We ran r2SCAN+rVV10 on the short-circuited Ru(0001)/Pca2_1-Hf₀.₅Zr₀.₅O₂(111)/Ru(0001) heterostructure (6 cation planes thick, ordered alloy, hcp Ru strained to fit the film, abrupt single-domain model, polarization counted from cubic fluorite, with Zn in place of all the outermost cations and 1 O removed for each outermost cation at its top interface, polarized toward the top interface, planes counted from the interface that the polarization points away from) (remark: not checked against measurements) and found that its mean cation Bader charge in cation plane 1 is 2.58 e, its mean cation Bader charge in cation plane 2 is 2.67 e, its mean cation Bader charge in cation plane 3 is 2.68 e, its mean cation Bader charge in cation plane 4 is 2.68 e, its mean cation Bader charge in cation plane 5 is 2.66 e and its mean cation Bader charge in cation plane 6 is 0.90 e. We ran r2SCAN+rVV10 on a wurtzite AlN(0001) capacitor with short-circuited Al(111) electrodes (8 cation planes thick, fcc Al strained to fit the film, abrupt single-domain model, polarized from bottom to top, with one N vacancy in the outermost layer at the bottom interface, one per 58 Å², neutral cell, planes counted from the interface that the polarization points away from) (remark: not checked against measurements; an electrode reconstructed) and found that its mean cation Bader charge in cation plane 1 is 2.17 e, its mean cation Bader charge in cation plane 2 is 2.40 e, its mean cation Bader charge in cation plane 3 is 2.40 e, its mean cation Bader charge in cation plane 4 is 2.40 e, its mean cation Bader charge in cation plane 5 is 2.40 e and its mean cation Bader charge in cation plane 6 is 2.40 e.